{"compound": "amorphous InGaZnO4 (cooled at 270 K/ps)", "system": "Zn atom (bonded to 3 O; to 4 O without the defect; 1.91 Å from the defect) at an O vacancy holding one H (charge +1; as H on metal; the missing O was bonded to 1 In and 3 Zn; nearest metals Zn at 1.9 Å, Zn at 2.3 Å, In at 2.6 Å, Zn at 2.9 Å and Ga at 3.2 Å)", "method": "LAK on r2SCAN geometries", "remark": "such values missed their lab check; a learned potential made the glass; includes a lasting rearrangement of the glass", "quadrupole coupling C_Q of ⁶⁷Zn [MHz]": 51.2}
{"compound": "amorphous InGaZnO_x (In/Ga/Zn molar ratio 5/1/3)", "system": "Zn atom (bonded to 4 O; 3.85 Å from the defect) at an O vacancy holding two H (charge +2; as one H on metal and a hydroxyl; the missing O was bonded to 3 In and 1 Ga; nearest metals Ga at 1.8 Å, In at 2.3 Å, In at 2.3 Å, In at 2.3 Å and In at 3.5 Å)", "method": "HSE06 on r2SCAN geometries", "remark": "such values missed their lab check; a learned potential made the glass", "quadrupole coupling C_Q of ⁶⁷Zn [MHz]": 26.9}
{"compound": "amorphous ternary oxide containing gallium and zinc in a mole ratio of 1 to 2", "system": "Zn atom (bonded to 4 O at 1.96 to 2.03 Å), defect-free, quenched sample 2", "method": "LAK on r2SCAN geometries", "remark": "such values missed their lab check; a learned potential made the glass", "quadrupole coupling C_Q of ⁶⁷Zn [MHz]": -14.5}
{"compound": "amorphous InGaZnO_x (In/Ga/Zn molar ratio 1/3/6)", "system": "Zn atom (bonded to 4 O at 1.90 to 2.04 Å) (the lower in coupling of 2 such), defect-free, quenched sample 1", "method": "r2SCAN with semicore states", "remark": "such values missed their lab check; a learned potential made the glass", "quadrupole coupling C_Q of ⁶⁷Zn [MHz]": 24.9}
{"compound": "amorphous InGaZnO_x (In/Ga/Zn molar ratio 2/2/1)", "system": "Zn atom (with a share of the trapped electrons; neighbours O at 1.98, 1.98 and 2.01 Å; nearest metal In at 2.62 Å; 5.42 Å from the defect) at interstitial H (charge -1; as a hydroxyl; nearest metals In at 2.6 Å, In at 2.8 Å, In at 2.9 Å, Ga at 3.0 Å and In at 3.1 Å)", "method": "HSE06 on r2SCAN geometries", "remark": "such values missed their lab check; a learned potential made the glass; the structure isn't a minimum in HSE06; metals trap two of the electrons, and in HSE06 such forms are almost never as stable as charge +1; includes a lasting rearrangement of the glass", "quadrupole coupling C_Q of ⁶⁷Zn [MHz]": 7.1, "field-gradient asymmetry η": 0.78}
{"compound": "amorphous ternary oxide containing indium and zinc in a mole ratio of 1 to 3", "system": "Zn atom (with a share of the trapped electrons; neighbours O at 1.97, 1.99 and 2.14 Å; nearest metal Zn at 2.54 Å; 1.82 Å from the defect) at an O vacancy (charge 0; the missing O was bonded to 1 In and 3 Zn; nearest metals Zn at 1.4 Å, Zn at 1.8 Å, In at 2.0 Å, Zn at 2.5 Å and Zn at 3.1 Å)", "method": "r2SCAN", "remark": "such values missed their lab check; a learned potential made the glass; the structure isn't a minimum in HSE06", "quadrupole coupling C_Q of ⁶⁷Zn [MHz]": 15.8, "field-gradient asymmetry η": 0.34}
{"compound": "amorphous In-Ga-Zn oxide (In:Ga:Zn = 2:1:2)", "system": "Zn atom (bonded to 4 O at 1.95 to 1.99 Å), defect-free, quenched sample 2", "method": "r2SCAN", "remark": "such values missed their lab check; a learned potential made the glass", "quadrupole coupling C_Q of ⁶⁷Zn [MHz]": 14.6, "field-gradient asymmetry η": 0.32}
{"compound": "amorphous InGaZnO_x (In/Ga/Zn molar ratio 5/1/6)", "system": "Zn atom (bonded to 4 O; 3.12 Å from the defect) at an O vacancy (charge 0; the missing O was bonded to 2 In and 2 Zn; nearest metals Zn at 1.7 Å, In at 1.8 Å, In at 2.0 Å, Zn at 2.4 Å and Zn at 3.1 Å)", "method": "r2SCAN", "remark": "such values missed their lab check; a learned potential made the glass", "quadrupole coupling C_Q of ⁶⁷Zn [MHz]": -15.4, "field-gradient asymmetry η": 0.81}
{"compound": "amorphous ternary oxide containing gallium and zinc in a mole ratio of 2 to 1", "system": "Zn atom (bonded to 4 O; 2.81 Å from the defect) at interstitial H (charge +1; as a hydroxyl; nearest metals Ga at 2.4 Å, Ga at 2.5 Å, Zn at 2.8 Å, Zn at 2.9 Å and Zn at 3.3 Å)", "method": "HSE06 on r2SCAN geometries", "remark": "such values missed their lab check; a learned potential made the glass; includes a lasting rearrangement of the glass", "quadrupole coupling C_Q of ⁶⁷Zn [MHz]": -41.0}
{"compound": "amorphous InGaZnO_x (In/Ga/Zn molar ratio 4/2/3)", "system": "Zn atom (bonded to 5 O; 2.29 Å from the defect) at an O vacancy holding one H (charge -1; as H on metal; the missing O was bonded to 2 In and 2 Zn; nearest metals In at 2.1 Å, Zn at 2.2 Å, Zn at 2.3 Å, In at 2.4 Å and In at 2.8 Å)", "method": "HSE06 on r2SCAN geometries", "remark": "such values missed their lab check; a learned potential made the glass; it may ionize in a larger cell; metals trap two of the electrons, and in HSE06 such forms are almost never as stable as charge +1", "quadrupole coupling C_Q of ⁶⁷Zn [MHz]": 21.3}
{"compound": "amorphous ternary oxide containing indium and zinc in a mole ratio of 1 to 1", "system": "Zn atom (bonded to 4 O at 1.93 to 2.15 Å), defect-free, quenched sample 4", "method": "HSE06 on r2SCAN geometries", "remark": "such values missed their lab check; a learned potential made the glass", "quadrupole coupling C_Q of ⁶⁷Zn [MHz]": 15.0}
{"compound": "amorphous InGaZnO_x (In/Ga/Zn molar ratio 1/1/2)", "system": "Zn atom (bonded to 4 O; 3.83 Å from the defect) at an O vacancy holding one H (charge -1; as H on metal; the missing O was bonded to 2 In and 2 Zn; nearest metals Zn at 1.6 Å, In at 1.9 Å, Zn at 2.3 Å, In at 2.8 Å and Zn at 3.5 Å)", "method": "r2SCAN", "remark": "such values missed their lab check; a learned potential made the glass; metals trap two of the electrons, and in HSE06 such forms are almost never as stable as charge +1", "quadrupole coupling C_Q of ⁶⁷Zn [MHz]": -13.0, "field-gradient asymmetry η": 0.89}
{"compound": "amorphous ternary oxide containing indium and zinc in a mole ratio of 1 to 2", "system": "Zn atom (bonded to 4 O; 3.58 Å from the defect) at interstitial H (charge -1; as a hydroxyl; nearest metals Zn at 2.5 Å, Zn at 2.5 Å, In at 2.5 Å, Zn at 2.6 Å and Zn at 2.8 Å)", "method": "r2SCAN", "remark": "such values missed their lab check; a learned potential made the glass; metals trap two of the electrons, and in HSE06 such forms are almost never as stable as charge +1", "quadrupole coupling C_Q of ⁶⁷Zn [MHz]": 36.9, "field-gradient asymmetry η": 0.44}
{"compound": "amorphous InGaZnO_x (In/Ga/Zn molar ratio 3/1/1)", "system": "Zn atom (bonded to 4 O; 2.29 Å from the defect) at interstitial H (charge -1; as H on metal; nearest metals Zn at 1.7 Å, In at 1.9 Å, Zn at 2.3 Å, In at 2.7 Å and In at 3.3 Å)", "method": "r2SCAN", "remark": "such values missed their lab check; a learned potential made the glass; usually not the lowest form at this charge; includes a lasting rearrangement of the glass", "quadrupole coupling C_Q of ⁶⁷Zn [MHz]": 30.8, "field-gradient asymmetry η": 0.63}
{"compound": "amorphous InGaZnO_x (In/Ga/Zn molar ratio 1/3/2)", "system": "Zn atom (bonded to 4 O; 3.36 Å from the defect) at interstitial H (charge -1; as H on metal; nearest metals Zn at 1.7 Å, Zn at 2.1 Å, Ga at 2.5 Å, In at 3.2 Å and Zn at 3.4 Å)", "method": "LAK on r2SCAN geometries", "remark": "such values missed their lab check; a learned potential made the glass; usually not the lowest form at this charge", "quadrupole coupling C_Q of ⁶⁷Zn [MHz]": 24.9}
{"compound": "amorphous InGaZnO_x (In/Ga/Zn molar ratio 3/1/2)", "system": "Zn atom (bonded to 4 O; 3.55 Å from the defect) at an O vacancy (charge +2; the missing O was bonded to 2 In and 1 Ga; nearest metals In at 2.3 Å, In at 2.4 Å, Ga at 2.6 Å, Zn at 3.4 Å and Ga at 3.5 Å)", "method": "LAK on r2SCAN geometries", "remark": "such values missed their lab check; a learned potential made the glass; the sign means little, as η is near 1", "quadrupole coupling C_Q of ⁶⁷Zn [MHz]": -11.5}
{"compound": "amorphous InGaZnO_x (In/Ga/Zn molar ratio 1/4/1)", "system": "Zn atom (bonded to 5 O at 1.99 to 2.32 Å), defect-free, quenched sample 1", "method": "r2SCAN with semicore states", "remark": "such values missed their lab check; a learned potential made the glass", "quadrupole coupling C_Q of ⁶⁷Zn [MHz]": -12.0}
{"compound": "amorphous InGaZnO_x (In/Ga/Zn molar ratio 1/1/4)", "system": "Zn atom (bonded to 4 O; to 5 O without the defect; 3.98 Å from the defect) at interstitial H (charge -1; as a hydroxyl; nearest metals In at 2.4 Å, Zn at 2.5 Å, In at 2.6 Å, Zn at 2.6 Å and Ga at 3.5 Å)", "method": "r2SCAN", "remark": "such values missed their lab check; a learned potential made the glass; it may ionize in a larger cell; metals trap two of the electrons, and in HSE06 such forms are almost never as stable as charge +1", "quadrupole coupling C_Q of ⁶⁷Zn [MHz]": -11.6, "field-gradient asymmetry η": 0.30}
{"compound": "amorphous In-Ga-Zn oxide (In:Ga:Zn = 2:1:1)", "system": "Zn atom (bonded to 4 O at 1.92 to 2.10 Å), defect-free, quenched sample 1", "method": "HSE06 on r2SCAN geometries", "remark": "such values missed their lab check; a learned potential made the glass", "quadrupole coupling C_Q of ⁶⁷Zn [MHz]": -24.8}
{"compound": "amorphous In-Zn oxide (In:Zn = 2:1)", "system": "Zn atom (bonded to 4 O; 3.04 Å from the defect) at interstitial H (charge -1; as H on metal; nearest metals Zn at 1.7 Å, In at 1.8 Å, Zn at 3.0 Å, In at 3.2 Å and In at 3.3 Å)", "method": "r2SCAN", "remark": "such values missed their lab check; a learned potential made the glass; usually not the lowest form at this charge; the sign means little, as η is near 1", "quadrupole coupling C_Q of ⁶⁷Zn [MHz]": 25.1, "field-gradient asymmetry η": 0.90}
{"compound": "amorphous In-Ga-Zn oxide (In:Ga:Zn = 10:1:1)", "system": "Zn atom (bonded to 4 O; 3.41 Å from the defect) at an O vacancy holding one H (charge +1; as H on metal; the missing O was bonded to 4 In; nearest metals In at 2.2 Å, In at 2.2 Å, In at 2.5 Å, In at 3.1 Å and Zn at 3.4 Å)", "method": "LAK on r2SCAN geometries", "remark": "such values missed their lab check; a learned potential made the glass", "quadrupole coupling C_Q of ⁶⁷Zn [MHz]": -16.2}
{"compound": "amorphous In-Ga-Zn oxide (In:Ga:Zn = 2:1:3)", "system": "Zn atom (bonded to 4 O; 3.46 Å from the defect) at an O vacancy (charge +2; the missing O was bonded to 2 In and 1 Zn; nearest metals Zn at 2.1 Å, In at 2.2 Å, In at 2.3 Å, In at 3.3 Å and Zn at 3.5 Å)", "method": "HSE06 on r2SCAN geometries", "remark": "such values missed their lab check; a learned potential made the glass", "quadrupole coupling C_Q of ⁶⁷Zn [MHz]": -14.7}
{"compound": "amorphous ternary oxide containing indium and zinc in a mole ratio of 1 to 5", "system": "Zn atom (bonded to 4 O at 1.93 to 2.05 Å) (the highest in coupling of 3 such), defect-free, quenched sample 2", "method": "HSE06 on r2SCAN geometries", "remark": "such values missed their lab check; a learned potential made the glass; the sign means little, as η is near 1", "quadrupole coupling C_Q of ⁶⁷Zn [MHz]": 25.5}